[transition-state theory on r2SCAN+rVV10] amorphous SiO2 with 4.1 OH/nm², (2,4-dimethylpentadienyl)(ethylcyclopentadienyl)ruthenium adsorbed on a full inhibitor layer of (dimethylamino)trimethylsilane (bound by SiMe3(NMe2) + H* → SiC3H9* + C2H7N; 2.8 per nm²), 1.45 nm² cell, gas at 10 Pa (remark: not checked against measurements; one patch of a glass that a learned potential made; the slab has a lower form; with estimated vibrations): base-10 logarithm of the equilibrium fractional coverage of the intact adsorbate at 250 °C, without reactions = -10.2